DFT results

AM05 predicts that neutral antisite aluminum on the gallium sublattice (AlGa) in Ga₂AlPAs₂ (Imm2) (30-atom cell, from the pure elements) (remark: doubtful: it includes the strain energy of another functional's geometry) has a defect formation enthalpy ΔH_f of -0.2 eV.

MACE-MPA-0 (machine-learned potential) gives a neutral Pb vacancy in 2H-PbI2 (P-3m1) (under -3% of biaxial strain in the (0001) plane, 27-atom cell, Pb-rich) (remark: doubtful: it includes the strain energy of another functional's geometry) a defect formation enthalpy ΔH_f of 2.4 eV.

DFT (PBEsol) predicts that a neutral vacancy on the hafnium sublattice (VHf) (8-fold site) in Hf₅Ga₃ (P6₃/mcm) (32-atom cell, Ga-rich) has a defect formation enthalpy ΔH_f of 2.0 eV.

PBE+D3(BJ) predicts that neutral interstitial sulfur (Sᵢ) in SnGeSSe₃ (P3m1) (24-atom cell, from the pure elements) (remark: doubtful: a reported test of magnetic order or of stability may not show what is said of it) has a defect formation enthalpy ΔH_f of 0.2 eV.

DFT (PBEsol) predicts that neutral antisite phosphorus on the indium sublattice (PIn) (next to 1 As and 3 P) in ordered InP₀.₅As₀.₅ (P3m1) (36-atom cell, from the pure elements) (remark: doubtful) has a defect formation enthalpy ΔH_f of 2.1 eV.

PET-OMAD-S (machine-learned potential) predicts that a neutral Si vacancy in Zr3Cu4Si2 (P31m) (27-atom cell, from the pure elements) has a defect formation enthalpy ΔH_f of 3.3 eV.

DFT (PBEsol) gives a neutral interstitial argon atom (Arᵢ) in Mg₂Sc (P6₃/mmc) (24-atom cell, Mg-rich) a defect formation enthalpy ΔH_f of 4.5 eV.

r2SCAN meta-GGA predicts that a neutral vacancy on the potassium sublattice (VK) in KNa₂AuO₂ (Pnnm) (24-atom cell, from the pure elements) (remark: doubtful: it includes the strain energy of another functional's geometry) has a defect formation enthalpy ΔH_f of 3.0 eV.

DFT (PBEsol) gives a neutral vacancy on the carbon sublattice (VC) in CSi₃ (P4̄m2) (32-atom cell, Si-rich) a defect formation enthalpy ΔH_f of 1.9 eV.

PET-OMAD-S (machine-learned potential) predicts that a neutral O interstitial in rutile SnO2 (P42/mnm) (24-atom cell, Sn-rich) has a defect formation enthalpy ΔH_f of 4.9 eV.

r2SCAN meta-GGA gives a neutral Pt-on-Sn antisite in Sn3PtS7Se (R3m) (24-atom cell, from the pure elements) a defect formation enthalpy ΔH_f of 0.0 eV.

MACE-MPA-0 (machine-learned potential) gives neutral antisite tin on the germanium sublattice (SnGe) (site 3 of 5) in Sn₄Ge₅Si₅ (P1) (28-atom cell, from the pure elements) a defect formation enthalpy ΔH_f of 0.1 eV.

DFT (PBEsol) gives a neutral vacancy on the lead sublattice (VPb) in PdPb₂ (I4/mcm) (24-atom cell, Pb-rich) a defect formation enthalpy ΔH_f of 1.1 eV.

DFT (PBEsol) predicts that a neutral Ga vacancy in In2GaAs3 (P3m1) (24-atom cell, from the pure elements) (remark: doubtful) has a defect formation enthalpy ΔH_f of 2.9 eV.

DFT (PBE) gives neutral antisite gallium on the manganese sublattice (GaMn) in MnGa₄ (Im3̄m) (30-atom cell, Mn-rich) a defect formation enthalpy ΔH_f of 3.8 eV.

DFT (PBEsol) gives a neutral O vacancy (site 2 of 3) in Pb2TiSnO6 (I4mm) (30-atom cell, from the pure elements) a defect formation enthalpy ΔH_f of 3.1 eV.

MACE-MPA-0 (machine-learned potential) gives a neutral vacancy on the oxygen sublattice (VO) (4-fold site) in polar orthorhombic zirconium oxide (24-atom cell, Zr-rich) a defect formation enthalpy ΔH_f of 0.8 eV.

PET-OMat-S (machine-learned potential) predicts that neutral antisite phosphorus on the gallium sublattice (PGa) (site 5 of 5) in Ga₅AlP₆ (P1) (24-atom cell, from the pure elements) has a defect formation enthalpy ΔH_f of 2.4 eV.

DFT (PBEsol) predicts that neutral interstitial phosphorus (Pᵢ) in In₄N₃P (P4̄3m) (32-atom cell, from the pure elements) has a defect formation enthalpy ΔH_f of 1.5 eV.

r²SCAN+rVV10 gives a neutral vacancy on the magnesium sublattice (VMg) in S-phase MgCuAl₂ (32-atom cell, from the pure elements) (remark: doubtful: it includes the strain energy of another functional's geometry) a defect formation enthalpy ΔH_f of 1.5 eV.

optB88-vdW predicts that a neutral Li interstitial in rock-salt CdS (Fm-3m) (32-atom cell, Cd-rich) (remark: doubtful: it includes the strain energy of another functional's geometry) has a defect formation enthalpy ΔH_f of -0.5 eV.

WC gives a neutral vacancy on the niobium sublattice (VNb) in NbWSe₄ (P6̄m2) (24-atom cell, from the pure elements) (remark: doubtful: it includes the strain energy of another functional's geometry) a defect formation enthalpy ΔH_f of 4.4 eV.

r2SCAN meta-GGA gives a neutral Ge vacancy (site 2 of 5) in Ge5Si3 (P3m1) (32-atom cell, Si-rich) (remark: doubtful: it includes the strain energy of another functional's geometry) a defect formation enthalpy ΔH_f of 3.6 eV.

DFT (PBE) predicts that neutral interstitial cobalt (Coᵢ) in CaCoAuAl₉ (P6̄m2) (24-atom cell, from the pure elements) has a defect formation enthalpy ΔH_f of 0.0 eV.

PET-OMat-S (machine-learned potential) gives a neutral As vacancy (next to 4 Ga) in InGa2Al2As5 (Cm) (30-atom cell, from the pure elements) a defect formation enthalpy ΔH_f of 3.0 eV.

MACE-MPA-0 (machine-learned potential) gives a neutral O vacancy (site 8 of 8) in Hf2ZrTiO8 (Pmm2) (24-atom cell, from the pure elements) a defect formation enthalpy ΔH_f of 6.1 eV.

PET-OMAD-S (machine-learned potential) gives a neutral H interstitial in 1T-PtSe2 (P-3m1) (under +1.5% of biaxial strain in the (0001) plane, 27-atom cell, Pt-rich) (remark: doubtful: it includes the strain energy of another functional's geometry) a defect formation enthalpy ΔH_f of 0.6 eV.

DFT-LDA predicts that a neutral vacancy on the carbon sublattice (VC) (site 5 of 6) in ordered Sn₀.₅Si₀.₅C (P3m1) (36-atom cell, from the pure elements) (remark: doubtful: it includes the strain energy of another functional's geometry) has a defect formation enthalpy ΔH_f of 2.6 eV.

r²SCAN+rVV10 gives a neutral vacancy on the aluminum sublattice (VAl) (site 4 of 4) in ordered AlAs₀.₇₅Sb₀.₂₅ (Cm) (under +1.2% of biaxial strain in the (10-10) plane (on the ordered crystal's own axes), 32-atom cell, from the pure elements) (remark: doubtful: it includes the strain energy of another functional's geometry) a defect formation enthalpy ΔH_f of 3.7 eV.

SCAN predicts that a neutral vacancy on the calcium sublattice (VCa) in CaPd₃O₄ (Pm3̄n) (32-atom cell, from the pure elements) (remark: doubtful: it includes the strain energy of another functional's geometry) has a defect formation enthalpy ΔH_f of 6.8 eV.

DFT (PBEsol) predicts that a neutral vacancy on the aluminum sublattice (VAl) in aluminium sulphide (R3̄c) (40-atom cell, S-rich) has a defect formation enthalpy ΔH_f of 3.3 eV.

DFT (PBEsol) gives a neutral interstitial carbon atom (Cᵢ) in Nb₃Ir (Pm3̄n) (32-atom cell, Nb-rich) a defect formation enthalpy ΔH_f of 1.8 eV.